DFT results

At the RPBE//rev-vdW-DF2 level, the reaction Ti(N(CH3)2)2Cl2* → Ti(CH3NCH2)(N(CH3)2)Cl2* + H* on Si-terminated C54-TiSi2(111) precovered with 13.9 H per nm² (1.36 nm² cell) (remark: the surface itself rearranges; may include a further rebuilding of the surface) shows an apparent activation barrier, referenced to the gas-phase reactant of 1.98 eV.

At the harmonic transition-state theory on RPBE//rev-vdW-DF2 level, Ni(PF3)4* → Ni(PF3)3* + PF3* over NiAl(110) terminated by Al and Ni, C2H5 precoverage 4.9 nm⁻² (1.64 nm² cell) (remark: no saddle was found on the path; may be too fast, as any rise to the separated fragments isn't counted; the reactant is unbound in this method, so this means little) shows a decadic logarithm of the forward rate coefficient in s⁻¹ at 200 °C of -0.6, a decadic logarithm of the forward rate coefficient in s⁻¹ at 300 °C of 2.2 and a decadic logarithm of the forward rate coefficient in s⁻¹ at 400 °C of 4.3.

At the r2SCAN+rVV10 level, the reaction B-O + H2 → B-H + H-O of one molecule with one B-O bond in borosilicate glass with an atomic ratio B:Si = 4:15 (modeled as Si30B8O72) (at one 1.36 Å bond picked as typical, with the attacked B bonded to 3 O, and the leaving O to 1 B and 1 Si at an angle of 125° to the bond) (remark: the glass is a bond-switching model) shows a calculated band gap at Γ of the host cell before the molecule is added of 6.20 eV and a calculated zone-center band gap of the supercell with the intact molecule next to the reaction site of 6.24 eV.

According to HSE06 ΔSCF on r2SCAN+rVV10 geometries, an F atom (bonded to W; F-W 1.82 Å) of intact adsorbed WF6 on fluorinated (-111) surface of monoclinic HfO2 with 18.3 F atoms per nm² (coverage 0.76 per nm²) (remark: its lab check passed, but had no case like this; the surface is metastable, as it has a lower form; a bond of the surface opens; less sure, as electrons probably drifted into a level that the hole pulls down) has an E_B(F 1s) (adsorbate-free surface E_vac = 0, calibrated to one experimental line) of 693.95 eV.

At the r2SCAN ΔSCF on r2SCAN+rVV10 geometries level, a surface Co atom (bonded to 9 Co, and to O of the adsorbate; 0.1 Å above the adsorbate-free surface's top heavy atom) beside intact adsorbed H2O on clean Co(0001) surface (coverage 1.19 per nm²) (remark: its calibration, in a metal, may not carry over; about the mean of a spin-split line) shows a BE(Co 2p3/2) relative to the Fermi edge with single-line experimental calibration of 778.31 eV.

At the HSE06-D3(BJ)//r2SCAN+rVV10 level, the reaction Si-H* + LaCp3 → Si-La(C5H5)2* + CpH (ligand exchange on a hydrogen-ended surface) on Si(100)-(2×1) with a monolayer of hydrogen (one H on every dimerized Si) (1.18 nm² cell) (remark: not checked against measurements) shows a reactant E_ad (negative for exothermic adsorption) of -0.94 eV, a final-state energy with the by-product desorbed, referenced to the isolated reactants of 0.75 eV, an energy of reaction ΔE_r at the most favourable site studied (reactants and products both separated) of 0.45 eV, an energy of reaction with all products still adsorbed, relative to the isolated reactants of 0.08 eV and a ΔE_des (gaseous product) of 0.67 eV.

According to HSE06 on r2SCAN geometries, an O atom (bonded to 2 In and 2 Zn; 3.85 Å from the defect) at an O vacancy holding two H (charge 0; as two H on metals; the missing O was bonded to 3 In and 1 Zn; nearest metals In at 1.7 Å, Zn at 2.3 Å, In at 2.4 Å, In at 2.7 Å and In at 3.6 Å) in amorphous In-Zn oxide (In:Zn = 1:3) (remark: such values missed their lab check; a learned potential made the glass; the sign means little, as η is near 1) has a ¹⁷O quadrupolar coupling constant C_Q of 1.75 MHz.

At the HSE06 ΔSCF on r2SCAN+rVV10 geometries level, a surface C atom (bonded to H and 3 C; 0.1 Å above the adsorbate-free surface's top heavy atom) beside reacted AlMe2Cl (split into CH2AlCl (on C), CH3 (on C) and H (on C)) on bare diamond(100), with symmetric dimers (2×1) (coverage 0.99 per nm²) (remark: its lab check passed, but had no case like this; other products may be lower) shows an E_B(C 1s) (adsorbate-free surface E_vac = 0, calibrated to one experimental line) of 290.51 eV and a ΔBE(C 1s) vs. the substrate peak of -0.49 eV.